DFT results

GGA-PBEsol run on rocksalt lead polonide(001) surface, 9.9 Å thin film finished: EA = 4.00 eV
LDA run on Al2Ge2O7 (space group P21/m), neutral Al-on-Ge antisite (site 1 of 2), 44-atom cell, from the pure elements (remark: doubtful: it includes the strain energy of another functional's geometry) finished: defect formation enthalpy ΔH_f = -1.84 eV
GGA-PBEsol run on Tl5HgNb2S8 (space group C2), middle pair finished: shortest Hg···Hg pair distance d_min = 5.524 Å
r²SCAN+D3(BJ)-ATM+SOC run on TiTa₂VC₃ (space group R3m), neutral Ta interstitial (Taᵢ), cell size N_atoms = 28 finished: density of states within about 0.4 eV of the Fermi energy = 0.435 states/eV per atom
WC run on PtNiSb4 (space group P2/m), (110) surface, 12.6 Å film finished: E_vac − E_F = 4.65 eV
LAK run on RaSrCdSb2 (space group Cmc21), (110) surface, 9.4 Å film (remark: doubtful: it includes the strain energy of another functional's geometry) finished: surface energy σ = 0.65 J m-2
HISS run on Fe₅Pt₄Pd (space group P2/m), Cr substitutional on Fe (Cr_{Fe}) (next to 4 Fe, 2 Pd and 6 Pt), 1 in every 20 substituted (remark: doubtful: the cell isn't fully relaxed) finished: density of states within about 0.4 eV of the Fermi energy = 0.209 states/eV per atom, degree of spin polarisation around E_F = -24.57 %, M_tot per cell = 75.08 Bohr magnetons, highest spin magnetic moment among all atomic sites = 3.600 Bohr magnetons
AM05 run on NiZnAl4 (space group Fddd), Sn substituting for Al, 1 in 16 finished: density of states within about 0.4 eV of the Fermi energy = 0.290 states/eV per atom
r²SCAN run on Zn2V3O8 (space group C2/m) finished: highest spin magnetic moment among all atomic sites = 0.999 Bohr magnetons
GGA-PBEsol run on BaCdAsF(100) surface (space group P4/nmm), 13.1 Å thin film finished: valence band maximum below the vacuum level = 3.55 eV
GGA-PBEsol run on MgCd₄Te₅ (space group R3m), Se substitutional on Te (Se_{Te}) (site 5 of 5), 1 in every 20 substituted finished: substitutional energy = -0.38 eV
LDA run on MgScPdNi (space group F4̄3m), neutral Pd-on-Ni antisite (Pd_{Ni}), cell size N_atoms = 32 finished: density of states within about 0.4 eV of the Fermi energy = 0.613 states/eV per atom
GGA-PBEsol run on YSc2Hf3N6 (space group C2/m), (010) surface, 9.6 Å film finished: theoretical VBM–CBM gap = 0.00 eV
rev-vdW-DF2 run on TaPd (space group P4/nmm), In substitutional on Pd (In_{Pd}), 1 in every 16 substituted finished: density of states within about 0.4 eV of the Fermi energy = 0.714 states/eV per atom
MACE-MPA-0 (machine-learned potential) run on Ir₂Co₈NiPt (space group C2) finished: polycrystalline transverse sound velocity = 2.992 km/s, Debye temperature from elastic constants = 431.5 K
HSE06 run on Mg₃La₃Ir₂Au(101̄0) surface (space group P6̄2m), 13.1 Å thin film (remark: doubtful: it includes the strain energy of another functional's geometry) finished: surface energy σ = 0.88 J m-2